Zr3Rh2Si3 [Cmcm, orthorhombic] by r²SCAN => resistivity times mean free path along worst axis 20.4 ×10⁻¹⁶ Ω m²
LaAu5Ga2Sn [P4/mmm, tetragonal] by r²SCAN => width of hyperbolic range 0.00 eV, mean interband ε2 from 800 to 2500 nm 36
Sc5In4Ga [P4/mmm, tetragonal] by r²SCAN => volume 21.5 Å³ per atom
Rb2AgPu3O12 [R-3m, rhombohedral] by r2SCAN shifted to the HSE06 gap => refractive index at 589 nm (across c) 2.66, refractive index at 589 nm (along c) 2.38
MoNiSi [P21/m, monoclinic] by r²SCAN => permittivity at 633 nm (ε1) 3.4, permittivity at 633 nm (ε2) 23
Mg6PtAg5 [Cmmm] by r²SCAN => elastic constant (C11) 141 GPa, elastic constant (C12) 27.6 GPa, elastic constant (C13) 67.6 GPa, elastic constant (C22) 134 GPa, elastic constant (C23) 67.3 GPa, elastic constant (C33) 96.8 GPa
PaSc2Fe2 [Immm] by r²SCAN => plasma frequency 3.13 eV, rms Fermi velocity 3.60 ×10⁵ m/s, resistivity times mean free path 19.2 ×10⁻¹⁶ Ω m², lowest plasma frequency 1.48 eV, highest plasma frequency 4.09 eV, resistivity times mean free path along best axis 11.4 ×10⁻¹⁶ Ω m²
C4H6CoO6 [P21/c, monoclinic] by r2SCAN+U+rVV10 => hole mass (at 7° from c) 6.3 m_e, hole mass (along b) 9.8 m_e, hole mass (at 7° from the normal to the bc plane) 39 m_e
La2Pt3InSi4 [P-4m2, tetragonal] by r²SCAN => plasma frequency 4.47 eV, rms Fermi velocity 6.81 ×10⁵ m/s, resistivity times mean free path 18.0 ×10⁻¹⁶ Ω m², lowest plasma frequency 2.40 eV, highest plasma frequency 5.20 eV, resistivity times mean free path along best axis 13.6 ×10⁻¹⁶ Ω m²
NaGaUO5 [C2/c, monoclinic] by r²SCAN => volume 14.6 Å³ per atom
K3Na8Fe(NO3)2(SO4)6·6H2O [R-3, rhombohedral] by r2SCAN+U+rVV10 => energy above hull 0.0 meV/atom, density 2.35 g/cm³ [experiment: density 2.259 g/cm³ (ungemachite, calculated from X-ray cell)]
Ag4SiTe5 [I4, tetragonal] by r2SCAN+rVV10 => field gradient Vzz (Ag) 3.72 ×10²¹ V/m², field gradient's asymmetry (Ag) 0.22, field gradient Vzz (Si) 0.80 ×10²¹ V/m², field gradient's asymmetry (Si) 0.00